DFT results

| Crystal | Symmetry | System | Method | Remark | Result | experimental value |
|---|---|---|---|---|---|---|
| wurtzite magnesium telluride | P6$_{3}$mc | (10-10) slab, d$_{slab}$ = 15.8 Å | HSE06@PBE | - | calculated bandgap energy 3.25 eV | bulk MgTe (β, wurtzite, P63mc): band gap = 3.49 eV (direct) |
| ordered GaP$_{0.2}$As$_{0.4}$Sb$_{0.4}$ | R3m | (11-20) slab, d$_{slab}$ = 4.1 Å | DFT (r2SCAN) | - | CBM depth below vacuum 3.75 eV | - |
| tausonite (STO) | - | La incorporated on the Sr sublattice, 1-in-8 replacement | rSCAN | doubtful: it includes the strain energy of another functional's geometry | substitutional energy -1.16 eV | - |
| Co1 Cu1 Fe2 | Pmmm | - | SevenNet-0 (machine-learned potential) | doubtful: it relaxed to a cell whose proportions differ from the given one's by over 8% | frequency of the lowest Γ-point optical mode (negative values denote imaginary frequencies) 84.32 cm⁻¹ | - |
| ordered Ge$_{0.5}$Sn$_{0.5}$O$_{2}$ | P2$_{1}$ | - | RPBE+D3 | doubtful: it includes the strain energy of another functional's geometry | ΔE$_{f}$ -1.38 eV/atom | - |
| ordered Mg$_{0.5}$Cd$_{0.5}$B$_{2}$H$_{8}$ | Cmm2 | - | DFT (LDA) | - | directionally averaged hole effective mass (harmonic mean) 1.907 m0 | - |
| C1 Ge3 | P6$_{3}$mc | (10-10) slab, d$_{slab}$ = 6.2 Å | DFT (PBEsol) | - | electronic density of states near the Fermi level (within about 0.2 eV) 0.471 states/eV per atom | - |
| La3 Sn1 | Pm-3m | (111) slab, d$_{slab}$ = 8.7 Å | DFT (PBE) | - | WF 2.99 eV | - |
| 4H-lead(II) iodide | - | sheet, 1 layer thick | RPBE+D3 | - | CBM depth below vacuum 3.57 eV | - |
| RhAl3 | P4/mmm | (110) surface, 8.0 Å film | DFT (PBEsol) | - | surface energy 1.66 J/m^2 | - |
| As1 Ga4 N3 | P-43m | neutral vacant As site, supercell size: 32 atoms, reference: pure elements | DFT (PBEsol) | - | E$_{form}$ 0.78 eV | - |
| A15 trichromium silicide | - | neutral vacant Si site, periodic cell with 32 atoms | DFT (PBE) | - | electronic density of states near the Fermi level (within about 0.4 eV) 0.704 states/eV per atom | - |
| dhcp cobalt | - | (0001) slab, d$_{slab}$ = 9.9 Å | DFT (r2SCAN) | - | net spin moment 1.78 Bohr magnetons per atom | - |
| Na3PSe4 | P-421c | Sb substituting for P, 1 in 4 | SevenNet-0 (machine-learned potential) | - | substitutional energy 0.05 eV | - |
| α-CsCl | Pm-3m | (110) surface, 17.2 Å film | HSE06@PBE | - | CBM depth below vacuum 0.75 eV | - |
| ordered Zn$_{0.5}$Cd$_{0.5}$S | P-4m2 | - | DFT (PBEsol) | - | calculated bandgap energy 1.38 eV | - |